Calculated properties

Within TPSS, CeN (space group Fm-3m) (remark: without LO-TO splitting) is found to have a highest phonon wavenumber at q = 0 (without LO–TO splitting) of 320 cm-1.
Within PBE+D3(BJ), Mg₂SbTe₂ (space group P6₃/mmc) (remark: without LO-TO splitting) is found to have a highest phonon wavenumber at q = 0 (without LO–TO splitting) of 240 cm-1.
Within GFN1-xTB (tight binding), Ge₃Si (space group P4̄m2) (remark: without LO-TO splitting) is found to have a highest phonon wavenumber at q = 0 (without LO–TO splitting) of 318 cm-1.
Within PBE, the zirconium titanium silicide ZrTiSi₂ (space group Pmmm) (remark: without LO-TO splitting) is found to have a highest phonon wavenumber at q = 0 (without LO–TO splitting) of 364 cm-1.
Within PET-OMAD-S (machine-learned potential), HfMoCP (space group P3m1) (remark: without LO-TO splitting) is found to have a highest phonon wavenumber at q = 0 (without LO–TO splitting) of 603 cm-1.
Within LDA, Sb₃Al₃PAs₅ (space group P3m1) (remark: without LO-TO splitting) is found to have a highest phonon wavenumber at q = 0 (without LO–TO splitting) of 443 cm-1.
Within PBE, B2 TiRh (space group Pm3̄m) (remark: without LO-TO splitting) is found to have a highest phonon wavenumber at q = 0 (without LO–TO splitting) of 182 cm-1.
CdMg3O4 (space group Cm) was studied in PET-OMat-S (machine-learned potential) (remark: without LO-TO splitting), where its highest phonon wavenumber at q = 0 (without LO–TO splitting) equals 532 cm-1.